DFT results

wurtzite GaN, calcium substituting for gallium adjacent to phosphorus substituting for nitrogen, charge 0, spin 1/2, about C3v symmetry, nucleus: P with 3 Ga at 2.23 Å and 1 Ca at 2.61 Å, part of the defect and with the most spin by DD-PBE0 on HSE06 geometries (remark: the isotropic part lacks core polarization) -> isotropic ³¹P hyperfine coupling constant 85.5 MHz, ³¹P anisotropic hyperfine coupling constant b (A∥ = a + 2b) 237 MHz
zinc-blende InP, platinum substituting for indium, charge +1, spin 1, about Cs symmetry, nucleus: P with 1 Pt at 2.36 Å and 3 In at 2.60 to 2.61 Å, 2.36 Å from the atom with the most spin by DD-PBE0 on HSE06 geometries (remark: the ground state is unsure; the isotropic part lacks core polarization) -> isotropic ³¹P hyperfine coupling constant 131 MHz, ³¹P anisotropic hyperfine coupling constant b (A∥ = a + 2b) 30.6 MHz
zinc-blende GaP (F-43m), silicon substituting for gallium adjacent to silicon substituting for gallium, charge +1, spin 1/2, about C2v symmetry, nucleus: P with 4 Ga at 2.34 to 2.36 Å, 5.9 Å from the atom with the most spin, mean of 2 alike by HSE06 hybrid DFT (remark: the isotropic part lacks core polarization) -> isotropic ³¹P hyperfine coupling constant 89.7 MHz, ³¹P anisotropic hyperfine coupling constant b (A∥ = a + 2b) 3.95 MHz